Calculated properties

Within HISS, a film, in (101) orientation, of MoCr8 (thickness ≈ 8 Å, indexed as {310} in the underlying cubic cell) is found to have a density of states within about 0.2 eV of the Fermi level of 0.530 states/eV per atom.